Computed values

* glassy Na₂Si₂O₅, reaction Si-O + HF → Si-F + H-O of one molecule with one Si-O bond, for one representative 1.61 Å Si–O bond, attacked Si coordinated by 4 O, leaving O by 2 Si, Si–O–Si angle 162°: transition-state theory on r2SCAN+rVV10 (remark: not checked against measurements; a learned potential made the glass; other bonds change too; the search is unsure in glasses with a metal; includes the molecule's move from another atom, where it may react more easily; leaves out any barrier to the bond's final parting; a higher saddle may lie on the way; no tunnelling or back reaction) log10 of the rate constant in s⁻¹ from the pre-reaction complex at 400 °C 5.4, log10 of the rate constant in s⁻¹ from the pre-reaction complex at 900 °C 8.4
* rearranged form of amorphous Si3N4 with NH2 and NH, then modified (added HF: 3.4 per nm²), recoil ejection of SiF(NH2) from the surface, kick along the outward normal to the group SiF(NH2) as a whole, which has 2 Si-N bonds to the surface and whose Si lies 2.02 Å below the highest atom, 1.16 nm² cell at 0 K, one trajectory after a recoil of 14.58 eV: r2SCAN molecular dynamics (remark: a learned potential made the glass) sphere-integrated magnetic moment on the SiF(NH₂) fragment after 8.08 fs 0.00 μ_B, sphere-integrated magnetic moment on the SiF(NH₂) fragment after 16.67 fs 0.00 μ_B, sphere-integrated magnetic moment on the SiF(NH₂) fragment after 29.27 fs 0.00 μ_B, sphere-integrated magnetic moment on the SiF(NH₂) fragment after 47.19 fs 0.24 μ_B, sphere-integrated magnetic moment on the SiF(NH₂) fragment after 81.17 fs 0.06 μ_B, sphere-integrated magnetic moment on the SiF(NH₂) fragment after 119.64 fs 0.00 μ_B
* sinoite (disilicon dinitride oxide), Sb atom occupying a Si lattice site (Sb_Si), M_tot = 1 μ_B at q = -2, M_tot = 0 μ_B at q = -3, metastable state at q = -2: DFT (r2SCAN) (remark: one charge is never the lowest (negative U); the same atoms are lower as another defect; this method missed its lab check) transition level ε(−3/−2) measured from the VBM 4.57 eV, transition level ε(−3/−2) measured down from the CBM 1.05 eV
* a-GaZnO (Ga:Zn = 1:2), Ga atom (neighbours O at 1.82, 1.83 and 1.85 Å; H at 1.71 Å; nearest metal Zn at 3.07 Å; 1.71 Å from the defect) at an O vacancy holding one H (charge +1; as H on metal; the missing O was bonded to 3 Ga; nearest metals Ga at 1.8 Å, Ga at 1.9 Å, Ga at 2.5 Å, Zn at 3.4 Å and Zn at 3.6 Å): LAK ΔSCF on r2SCAN geometries (remark: not checked against measurements; a learned potential made the glass; includes a lasting rearrangement of the glass; without the cell's charged background, about 0.2 eV higher per unit of positive charge) ΔE_B(Ga 2p) with respect to the pristine-film Ga average 0.57 eV
* β-gallium sesquioxide [C2/m], complex of a Sn atom occupying a Ga lattice site and a Li atom occupying a Ga lattice site (Sn_Ga–Li_Ga), charge 0, spin 1/2, on the Ga site with 6 O at a mean 2.00 Å and the Ga site with 6 O at a mean 2.00 Å, about C1 symmetry, nucleus: O with 2 Ga at 1.90 to 2.05 Å and 1 Li at 2.15 Å, with the most spin: DD-PBE0 on HSE06 geometries isotropic part of the ¹⁷O hyperfine tensor -51.9 MHz, anisotropic ¹⁷O hyperfine coupling constant b (A∥ = a + 2b) -133 MHz, ¹⁷O quadrupole coupling constant -14.6 MHz, Voronoi spin population of the atom 0.904 electrons
* amorphous Si₂₈B₂₄N₅₄C₈H₁₀ cell representing SiBCN with 8 at.% H, reaction B-C + CH3OH → B-OCH3 + H-C of one molecule with one B-C bond, at one 1.53 Å bond picked for a low transition state, with the attacked B bonded to 2 N and 1 C, and the leaving C to 2 B and 2 Si at angles of 86°, 113° and 129° to the bond, with the molecule beside it, before it reacts: r2SCAN+rVV10 (remark: the glass is a bond-switching model) net atomic charge on the attacked B (Bader) 2.15 e, QTAIM charge of the leaving C atom -2.65 e, AIM charge on the oxygen atom from the reactant molecule -1.19 e, net Bader charge on the transferring H 0.61 e
* carborundum (SiC) [P6₃mc], 6H phase, sheared along [21̄1̄0] on (0001), remaining stresses zero: DFT (r2SCAN) change in volume when sheared to 1.4% strain 0.0 %, change in volume when sheared to 3.5% strain 0.0 %, change in volume when sheared to 7% strain 0.0 %, change in volume when sheared to 10.5% strain -0.1 %, change in volume when sheared to 14% strain -0.1 %, change in volume when sheared to 17.5% strain -0.3 %
* Si–Si cleavage step in silicon wet etching by aqueous HF₂⁻ with NH₄⁺ (cluster model SiH(SiH₃)(OH)-SiH₃), reactants plus 3 explicit H2O, preformed etchant complex conc. 1 M, associative mechanism: ωB97M-V/C-PCM//B3LYP-D4 (remark: this method missed its lab check) Gibbs free energy barrier at 25 °C (largest rise from the reactants or any preceding minimum) 77.7 kJ/mol, log10 of the pseudo-first-order Eyring rate constant per bond in s⁻¹ at 25 °C and 1 mol/L preassociated etchant -0.8